Calculated properties

1. Ni3IrGe2Si2 (space group Pm, No. 6): PET-OMat-S (machine-learned potential) volume per atom 13.6 Å³/atom
2. alpha-UH2O4, (100) biaxial strain, ε = +3%: SevenNet-l3i5 (machine-learned potential) E_strain 4.386 meV per atom, average in-plane stress (tensile positive) 1.795 GPa
3. Al5Sb3As2 (space group C2, No. 5): MACE-MPA-0+D3(BJ) (machine-learned potential) lowest zone-centre optic mode frequency (negative when imaginary) 86.41 cm^-1
4. MoRu5 intermetallic (space group Cmmm, No. 65), at 6 GPa: vdW-DF-cx electronic density of states near the Fermi level (within about 0.2 eV) 1.084 states/eV per atom
5. HgZn3Mg6S2Te8 (space group Cm, No. 8): DFT-HSE06 calculated lowest direct band-gap energy E_dir 1.377 eV
6. TiCrAs (space group P-62m): DFT (LDA) electronic density of states near the Fermi level (within about 0.2 eV) 0.627 states/eV per atom
7. MgCuSTe (space group P4/mmm), at 4.5 GPa: DFT-r2SCAN volume per atom 18.8 Å³/atom
8. Ta2W3 (space group R-3m), -3% uniaxial strain along [0001]: DFT-r2SCAN cell parameter a 4.596 Å, length of lattice vector c 13.51 Å, D_calc 18.41 g/cc, mean nearest-neighbour distance 2.691 Å, shortest center-to-vertex distance in the Ta coordination polyhedron 2.700 Å, d_max from Ta to its first coordination shell 2.814 Å